Simulation summary

amorphous Ga-Zn oxide (Ga:Zn = 1:2), Zn atom (with a share of the trapped electrons; neighbours O at 1.96 and 2.01 Å; nearest metal Zn at 2.45 Å; 1.54 Å from the defect) at an O vacancy with one H 3.9 Å away (charge -1; as H on metal; the missing O was bonded to 1 Ga and 3 Zn; the metals nearest to the vacant site are Zn at 1.5 Å, Zn at 1.6 Å, Zn at 1.8 Å, Zn at 2.0 Å and Zn at 3.3 Å)
functional: LAK on r2SCAN geometries
remark: such values missed their lab check; a learned potential made the glass; metals trap two of the electrons, and in HSE06 such forms are almost never as stable as charge +1
zinc-67 quadrupolar coupling C_Q: 44.7 MHz
electric field gradient asymmetry parameter: 0.28

amorphous GaZnO_x (Ga/Zn = 1/5), Zn atom (bonded to 4 O; 3.49 Å from the defect) at interstitial H (charge -1; as H on metal; nearest metals Zn at 1.7 Å, Zn at 1.7 Å, Zn at 2.2 Å, Zn at 2.8 Å and Zn at 3.4 Å)
functional: r2SCAN
remark: such values missed their lab check; a learned potential made the glass; usually not the lowest form at this charge; the sign means little, as η is near 1
zinc-67 quadrupolar coupling C_Q: 19.4 MHz
electric field gradient asymmetry parameter: 0.96

amorphous In-Ga-Zn-O (In:Ga:Zn = 1:4:1), Zn atom (bonded to 4 O and 1 H; to 5 O without the defect; 1.76 Å from the defect) at an O vacancy holding one H (charge +1; as H on metal; the missing O was bonded to 1 In, 2 Ga and 1 Zn; nearest metals Ga at 1.8 Å, Zn at 2.1 Å, Ga at 2.3 Å, In at 2.4 Å and Ga at 3.5 Å)
functional: r2SCAN
remark: such values missed their lab check; a learned potential made the glass
zinc-67 quadrupolar coupling C_Q: 21.5 MHz
electric field gradient asymmetry parameter: 0.37

amorphous In-Ga-Zn-O (In:Ga:Zn = 3:1:1), Zn atom (bonded to 4 O; to 5 O without the defect; 2.43 Å from the defect) at an O vacancy with one H 3.9 Å away (charge +1; as H on metal; the missing O was bonded to 1 In and 3 Zn; the metals nearest to the vacant site are Zn at 2.0 Å, Zn at 2.1 Å, Zn at 2.4 Å, In at 2.5 Å and In at 3.0 Å)
functional: LAK on r2SCAN geometries
remark: such values missed their lab check; a learned potential made the glass
zinc-67 quadrupolar coupling C_Q: -19.8 MHz

amorphous GaZnO_x (Ga/Zn = 5/1), Zn atom (bonded to 4 O at 1.92 to 2.24 Å), pristine structure from quench run 4
functional: r2SCAN
remark: such values missed their lab check; a learned potential made the glass; the sign means little, as η is near 1
zinc-67 quadrupolar coupling C_Q: -20.2 MHz
electric field gradient asymmetry parameter: 0.94

amorphous In-Ga-Zn-O (In:Ga:Zn = 1:3:6), Zn atom (bonded to 5 O at 1.96 to 2.28 Å), pristine structure from quench run 6
functional: HSE06 on r2SCAN geometries
remark: such values missed their lab check; a learned potential made the glass; the sign means little, as η is near 1
zinc-67 quadrupolar coupling C_Q: 16.0 MHz

amorphous GaZnO_x (Ga/Zn = 1/1), Zn atom (bonded to 4 O at 1.92 to 2.05 Å), pristine structure from quench run 6
functional: r2SCAN
remark: such values missed their lab check; a learned potential made the glass
zinc-67 quadrupolar coupling C_Q: 13.8 MHz
electric field gradient asymmetry parameter: 0.35

amorphous In-Ga-Zn-O (In:Ga:Zn = 2:1:2), Zn atom (bonded to 5 O; to 4 O without the defect; 3.91 Å from the defect) at interstitial H (charge +1; as a hydroxyl; nearest metals Zn at 2.3 Å, Ga at 2.5 Å, Zn at 2.5 Å, In at 2.7 Å and Ga at 2.9 Å)
functional: LAK on r2SCAN geometries
remark: such values missed their lab check; a learned potential made the glass; the sign means little, as η is near 1
zinc-67 quadrupolar coupling C_Q: 14.2 MHz